* Al₂SeSBr₂ [Cm]: r2SCAN+rVV10 n-type DOS effective mass 2.0 m_0, electron effective density of states (Nc) at 300 K 7.1e+19 cm⁻³, splitting between the lowest and second-lowest conduction bands 0.59 eV, hole effective mass 1.8 m_0, density of states effective mass of holes 2.9 m_0, effective density of states for holes at T = 300 K 1.2e+20 cm⁻³
* FeSeBr7 [Pc]: r2SCAN+U+rVV10 shifted to the HSE06 gap index of refraction at 589 nm almost perpendicular to the ab-plane 2.38, RI at 589 nm (vibration direction 3° from a) 2.48, refractive index nb at 589 nm 2.50
* KBa₂Br₅ [Immm]: hybrid DFT (HSE06) theoretical smallest valence-to-conduction band separation at the same k-point 4.68 eV, theoretical Eg (with SOC) 4.60 eV
* La5As2O10Br [C2/m]: DFT (r2SCAN) hole mass 16° off [101̄] 4.9 m_0, hole mass 4° off [101] 10 m_0, effective hole mass parallel to b 12 m_0
* ordered Ba₀.₅Ca₀.₅Pt₂ [F4̄3m]: DFT (r2SCAN) density of electronic states at εF 0.75 per eV per atom
* ordered LaI₀.₅Br₂.₅ [Pm]: r2SCAN+rVV10 nearest-neighbour La–Br distance 3.07 Å, nearest-neighbour La–I distance 3.30 Å
* Zr₃Te [P4/mmm]: DFT (r2SCAN) mean interband ε″ (800–2500 nm) 32
* C24H26N2O2Si2 [P-1]: r2SCAN+rVV10 shifted to the HSE06 gap n(589 nm) at 44° from the b axis 1.61, RI at 589 nm (vibration direction 46° from a) 1.76, principal refractive index at 589 nm (axis inclined 30° to c) 2.35
* Rh₂SnTe [P2₁/c]: DFT (r2SCAN) shear modulus 50.7 GPa, tensile modulus 135 GPa, lateral contraction ratio ν 0.33, density ρ 9.95 g/cm^3, bulk modulus −V(∂P/∂V) 128 GPa, A^U 1.1
* La₂ScMg [P4/mmm]: DFT (r2SCAN) magnetic moment per atom 0.00 μB/atom
* TlBi(SeO₄)₂ [R3̄]: r2SCAN shifted to the HSE06 gap refractive index at 589 nm (E ⊥ c) 1.96, refractive index along the c axis at 589 nm 1.98
* LaRuAl [Pnma]: DFT (r2SCAN) imaginary part of the dielectric constant due to interband transitions at 3 eV 15, imaginary part of the dielectric constant due to interband transitions at 5 eV 7.3